Simulation summary

Crystal	Space group	Functional	ΔE_f [eV atom⁻¹]
trigonal V2SnHf2S10	#164	r²SCAN+rVV10	-1.26
Zr3IrCo2	P-3m1	PBEsol	-0.48
Ta2SiSeTe	P3m1	RPA@r²SCAN	-0.44
La2Ir4GaGe3	P-4m2	HSE06	-0.93